ferroelectric Pca2_1 ZrO₂(001) film sandwiched between Pt(110) electrodes under short-circuit conditions, 8 cation planes thick, fcc Pt strained to fit the film, abrupt single-domain model, polarization counted from cubic fluorite, polarized from bottom to top, with one O moved from the film's outermost layer into the electrode at the bottom interface, one per 80 Å², neutral cell; r2SCAN+rVV10 (remark: not checked against measurements; the electrode is strained by up to 5.3%; an electrode reconstructed; the defect may be spread over several sites); distance of the closest zirconium atom from the vacancy site in the optimised geometry 2.26 Å; distance of the closest platinum atom from the vacancy site in the optimised geometry 1.73 Å; distance of the closest oxygen atom from the vacancy site in the optimised geometry 2.45 Å; distance from the moved O to the nearest Pt after relaxation 1.98 Å